Simulation summary

1. Pb4CdS2Te3 (Cm): PBEsol orientationally averaged effective hole mass (harmonic average) 0.203 m_e
2. orthorhombic Sr3Rh8B6 (Fmmm, No. 69), V_Rh^{0} center (site 1 of 3), relative to the pure elements, supercell of 34 atoms: r²SCAN+SOC (remark: doubtful: it includes the strain energy of another functional's geometry) ΔEf 3.4 eV
3. orthorhombic Mg2FeGa3 (Cmcm, No. 63): HSE06 net magnetic moment μ 0.4 μ_B/atom
4. tetragonal CaPd4In2(101) surface (I4/mcm, No. 140), 11.6 Å thin film: GAM E_vac − EF 3.9 eV
5. trigonal Sr3CaAl8 (P3m1, No. 156), Na_Sr center (next to 12 Al and 4 Sr), 1/9 substitution: r²SCAN+rVV10 average DOS within approximately ±0.4 eV of the Fermi level 0.441 states/eV per atom
6. orthorhombic CsRbTlSb(010) surface (Imm2, No. 44), 6.2 Å thin film: HSE06 calculated bandgap 0.6 eV
7. M-type yttrium orthotantalate, substitutional vanadium on the Ta site, 1/4 substitution: LDA (remark: doubtful: it includes the strain energy of another functional's geometry) substitutional energy 2.1 eV
8. BaAu2O2 (I41/amd), neutral Ba interstitial, 30-atom cell, from the pure elements: r²SCAN+D3(BJ) ΔEf 0.1 eV